First-principles data

| crystal | symmetry | system | theory | remark | classical capture barrier from the configuration-coordinate curves (electron capture at charge 0) [eV] | Marcus capture barrier (electron capture at charge 0) [eV] | Marcus capture barrier (hole capture at charge -1) [eV] |
|---|---|---|---|---|---|---|---|
| quartz (silica) | #154 | V_Si defect, net spin 0 μB at charge 0 and 1 μB at charge -1, in a metastable form at charge -1 | HISS | a lower electronic state was found; one charge is never the lowest (negative U); one vibration describes it poorly; from an extrapolated curve; such barriers missed their lab check, and real ones can be far lower | 0.09 | 0.03 | 0.01 |